{"compound": "the aqueous oxidation of the Si-Si bond of SiF2-Si on an edge of a ten-atom cage cut from silicon and capped with H, as on a (100) face (a cluster model of silicon) by HO2⁻", "system": "3 further explicit waters, etchant at 1 mol/L, multistep oxidation", "method": "LC-ωPBE-D3(BJ)/SMD//B3LYP-D4", "remark": "this method missed its lab check", "Gibbs free energy of association of the separated reactants into the reactant complex at 25 °C [kJ mol⁻¹]": 30.6, "Gibbs free energy of the intermediate (adduct) relative to the separated reactants at 25 °C [kJ mol⁻¹]": -38.0, "Gibbs energy at 25 °C of the second activated complex (formation of Si–O, scission of Si–Si and O–O, transfer of hydrogen) taking the separated reactants as zero [kJ mol⁻¹]": 4.7, "relative Gibbs energy of the post-reaction complex (25 °C, separated reactants as zero) [kJ mol⁻¹]": -560.7}
{"compound": "amorphous InGaZnO₄ (a-InGaZnO₄)", "system": "O atom (bonded to 1 In and 2 Ga; 3.02 Å from the defect) (the higher in coupling of 2 such) at interstitial H (charge +1; as a hydroxyl; nearest metals Ga at 2.5 Å, Ga at 2.6 Å, In at 2.6 Å, Ga at 2.9 Å and Zn at 3.1 Å)", "method": "LAK on r²SCAN geometries", "remark": "such values missed their lab check; a learned potential made the glass", "¹⁷O quadrupole coupling constant (C_Q) [MHz]": 4.35}
{"compound": "the reaction CH2NC* → CH2* + CN* on Si-terminated NiSi2(111)", "method": "r²SCAN+rVV10//rev-vdW-DF2", "remark": "the same calculation in rev-vdW-DF2 missed its lab check", "activation barrier relative to the adsorbed reactant [eV]": 1.09}
{"compound": "P42/nmc-phase HfO₂ whose cation sites are 3.12% Ca and whose O sites are 1.56% vacant, the vacancies compensating the dopant", "system": "+2% biaxial strain relative to the polar phase's (111) plane, lowest-energy orientation for this phase, one Hf₃₁CaO₆₃ SQS cell", "method": "LDA", "remark": "the same calculation in r2SCAN+rVV10 missed its lab check; the tetragonal cell is distorted, and is tetragonal only on average", "relative energy with respect to the ferroelectric Pca2_1 film [meV per formula unit]": 26.6}
{"compound": "zinc-blende AlP", "space_group": "F-43m", "system": "interstitial H, charge +1, no free-carrier scattering, 1e20 defects/cm³", "method": "PBEsol (partly with r²SCAN force constants) + T-matrix and Boltzmann transport", "remark": "the same calculation in r2SCAN missed its lab check on dopants that give free carriers; the defect's scattering is probably a little low; rough, as an atom is too loosely held to be harmonic; rough, as it relaxed to another structure than r2SCAN's; that move may be an artifact of one k-point", "κ_lat at room temperature with boundary scattering (L = 20 nm) [W/mK]": 9.57, "κ_lat at room temperature with boundary scattering (L = 100 nm) [W/mK]": 17.6, "κ_lat at room temperature with boundary scattering (L = 1000 nm) [W/mK]": 25.3}
{"compound": "bare monoclinic HfO2(-111)", "system": "surface O atom (bonded to 2 Hf, and to Mo of the adsorbate; 0.2 Å above the adsorbate-free surface's top heavy atom) beside intact adsorbed MoO2Cl2, coverage 0.76 per nm²", "method": "PBEsol ΔSCF on r²SCAN+rVV10 geometries", "remark": "its lab check passed, but had no case like this", "binding energy Eb of the oxygen 1s level with respect to the vacuum level of the surface without adsorbates (calibrated to one measured line) [eV]": 535.94, "O 1s core-level shift with respect to the substrate line [eV]": 0.28}
{"compound": "reaction Ir(acac)(CO)2* + O* → Ir(CH3C(O)CC(CH3)O)(CO)2* + OH* on Ir(111) precovered with 5.0 O per nm²", "system": "1.61 nm² cell, acac: acetylacetonate", "method": "RPBE//rev-vdW-DF2", "activation energy Ea (reference: reactants adsorbed separately) [eV]": 2.44}
{"compound": "gallium nitride", "system": "interstitial ruthenium, spin-polarized, total moment 1 μB at charge state +1 and 0 μB at charge state 0, not the lowest-energy structure but a metastable one at charge state 0", "method": "DD-r²SCAN", "remark": "one charge is never the lowest (negative U); such values missed their lab check", "Franck-Condon photoionization energy for electron release from charge 0 [eV]": 1.46, "vertical photoluminescence energy for hole capture at charge 0 [eV]": 2.23}
{"compound": "tetragonal polymorph of ZrO₂ (P42/nmc) with 6.25% of its cations replaced by Al, one cation plane normal to the polar phase's b axis being filled before the adjacent one is started, and 1.56% of its O sites left vacant to balance the charge", "system": "no applied stress or strain, modeled with a Zr₃₀Al₂O₆₃ cell", "method": "PBEsol", "remark": "not checked against measurements", "ε∞ (mean)": 5.49}
{"compound": "H⁻ production by DEA to gas-phase FeH₂ with FeH as the neutral fragment", "method": "CCSD(T)//ωB97X-D3(BJ)", "remark": "not checked against measurements; spin-contaminated", "thermochemical threshold Eth(0 K) [eV]": 2.28}
{"compound": "BPSG with an atomic ratio B:P:Si = 3:2:14 (modeled as Si₂₈B₆P₄O₇₅)", "system": "reaction P-O + NH3 → P-NH2 + H-O of one molecule with one P-O bond, 3 typical bonds, averaged", "method": "r²SCAN+rVV10", "remark": "barely checked against measurements; the glass is a bond-switching model; probably about 0.2 eV too low, to judge by coupled cluster on molecules; at some sites a higher saddle may lie on the way; at some sites the H passes by way of another atom", "E(TS) − E(free molecule) − E(empty glass) [eV]": 1.52}
{"compound": "a free-standing (101) film of 4 cation layers cut from anatase (I41/amd) TiO2", "system": "2×1 cell, with 2 HF taken up on each face per 39 Å² cell", "method": "PBEsol on r²SCAN+rVV10 geometries", "remark": "not checked against measurements", "surface energy γ (mean of both faces, relative to the crystal and free HF at 0 K) [J m-2]": -0.4, "binding energy per adsorbed HF relative to the pristine film (negative for favorable binding) [eV]": -1.207}
{"compound": "initially clean Ru(0001) after adsorption of 23.8 F atoms per nm²", "system": "reaction F(g) → F(surface), A = 0.76 nm² per surface cell", "method": "RPBE//r²SCAN+rVV10", "remark": "r2SCAN+rVV10 missed its lab check; a rebuilt layer, which a real surface needn't reach", "ΔEr averaged over coverage from 0 to this value [eV]": -3.12}
{"compound": "gaseous CH2F⁻", "system": "singlet, anion of: fluoromethyl radical", "method": "ωB97X-D3(BJ)", "harm. freq. (mode 1/6, ascending) [cm-1]": 745, "harm. freq. (mode 2/6, ascending) [cm-1]": 1126, "harm. freq. (mode 3/6, ascending) [cm-1]": 1200, "harm. freq. (mode 4/6, ascending) [cm-1]": 1420, "harm. freq. (mode 5/6, ascending) [cm-1]": 2825, "harm. freq. (mode 6/6, ascending) [cm-1]": 2878}
{"compound": "amorphous SiO₂ with 4.1×10¹⁴ OH/cm²", "system": "RuO4 adsorbed on a full inhibitor layer of 2,2,6,6-tetramethyl-3,5-heptanedione (enol) (bound by Hthd + OH* → C11H19O2* + H2O; 1.4 per nm²), less one molecule per cell,, slab cell with a surface area of 1.45 nm²", "method": "r²SCAN+rVV10", "remark": "not checked against measurements; one patch of a glass that a learned potential made; the slab has a lower form", "E_ads of the molecule (negative = bound) [eV]": -0.61}
{"compound": "Mo(110) (clean surface)", "system": "reaction [C4H7O]* + Mo(PhEt)2 → [C4H7O]Mo(PhEt)* + PhEt (Mo(PhEt)2 = bis(ethylbenzene)molybdenum) at a full inhibitor layer of butanal (bound by butanal → C4H7O* + ½ H2; 5.9 per nm²), less one molecule per cell,, in-plane cell area 1.54 nm², pressure of the gas 10 Pa", "method": "transition-state theory on optB88-vdW//r²SCAN+rVV10", "remark": "not checked against measurements; from a constrained structure, not a true saddle; the true top may be higher; with estimated vibrations", "base-10 logarithm of the per-site net rate in s⁻¹ at 150 °C, assuming no competing reactions": -26.2, "base-10 logarithm of the per-site net rate in s⁻¹ at 250 °C, assuming no competing reactions": -21.6, "base-10 logarithm of the per-site net rate in s⁻¹ at 350 °C, assuming no competing reactions": -18.5}
{"compound": "otherwise H-covered Si(110)", "system": "band of the Si-N stretch of NH2 bonded to Si (mixed with the motion of the slab's own bonds; one mode per cell) at the reacting site after the step NH3(g) → NH2* + H* (at two bonded surface atoms (bare Si and bare Si)), 1.3 nm² cell", "method": "PBEsol", "remark": "not checked against measurements; the product may have lower forms", "integrated IR absorption intensity per cell, polarised along the surface normal [km/mol]": 6.5}
{"compound": "pair of neutral Zr and Ag atoms in vacuum", "system": "different orbitals for different spins, lowest state found", "method": "scalar-relativistic PBE0", "remark": "unlike r2SCAN's", "difference between the numbers of majority- and minority-spin electrons at 0.4 Å": 1, "difference between the numbers of majority- and minority-spin electrons at 0.45 Å": 3}
{"compound": "Zr substitution at W paired with a neighbouring H adatom, free-standing 2D 2H-WSe₂", "method": "HSE06", "remark": "depends on the cell's size; the same atoms are lower as another defect; such values missed their lab check", "(+/0) defect level above the top of the valence band [eV]": -0.22, "(+/0) defect level below the bottom of the conduction band [eV]": 2.29, "ε(+1/0) − E_vac [eV]": -5.69}
{"compound": "organosilicate glass (SiCOH) with CH3/Si = 1 (Si₂₂C₂₂O₃₃H₆₆ model)", "system": "one NH3 molecule, guest stationary in the most stable position of one cell, its centre 2.51 Å from the nearest atom of the empty glass, nearest guest–host pair H–O at 2.35 Å", "method": "r²SCAN+rVV10", "remark": "the glass is a bond-switching model", "maximum guest harmonic frequency in the frozen-host approximation [cm-1]": 3560, "harmonic wavenumber ν̃ of the 2nd highest guest mode in a rigid glass matrix [cm-1]": 3550, "3rd highest guest harmonic frequency in the frozen-host approximation [cm-1]": 3430, "4th highest harmonic vibrational wavenumber of the guest in the rigid glass [cm-1]": 1650, "5th highest harmonic vibrational wavenumber of the guest in the rigid glass [cm-1]": 1630, "6th highest harmonic vibrational wavenumber of the guest in the rigid glass [cm-1]": 1040}
{"compound": "beta-silicon nitride", "system": "silicon-site vacancy paired with interstitial oxygen, charge +3, spin 1/2, about C1 symmetry, nucleus: N with 1 N at 1.36 Å and 2 Si at 1.77 to 1.83 Å, 1.36 Å from the atom with the most spin", "method": "DD-PBE0 on HSE06 geometries", "a_iso(¹⁴N) [MHz]": 3.05, "dipolar hyperfine coupling T of ¹⁴N (A∥ = A_iso + 2T) [MHz]": 6.32, "quadrupolar coupling constant CQ for nitrogen-14 [MHz]": 5.79, "net unpaired spin inside the atomic Voronoi polyhedron [electrons]": 0.107}
{"compound": "atomistic model 3 of SiO₂ on the (001) surface of silicon", "system": "O atom (bonded to 2 Si at 1.65 to 1.66 Å with an angle of 156°; 1.9 Å from the defect's centre; at the interface) at a Si vacancy (charge 0; 0.6 Å into the Si from the interface) in a stack", "method": "HSE06 ΔSCF", "remark": "atoms' shifts narrowly missed their lab check; one small model of the interface; includes a wider rearrangement of the stack; atoms move off their sites", "change in the same atom's O 1s binding energy on introducing the defect [eV]": 0.13}
{"compound": "pair of neutral Sc and Cs atoms in vacuum", "system": "lowest-energy state found, with respect to the isolated atoms", "method": "scalar-relativistic ωB97M-V", "remark": "not checked against measurements", "interatomic potential energy U(r) at r = 0.25 Å [eV]": 11585.0, "interatomic potential energy U(r) at r = 0.3 Å [eV]": 7457.1, "interatomic potential energy U(r) at r = 0.35 Å [eV]": 5041.2, "interatomic potential energy U(r) at r = 0.4 Å [eV]": 3554.8, "interatomic potential energy U(r) at r = 0.45 Å [eV]": 2595.2, "interatomic potential energy U(r) at r = 0.5 Å [eV]": 1925.3}
{"compound": "interstitial Sb in amorphous TaN", "system": "geometry-optimized from the largest cavities, site average", "method": "RPBE on r²SCAN geometries", "remark": "not checked against measurements; a learned potential made the glass", "incorporation energy with respect to bulk Sb [eV]": 1.97}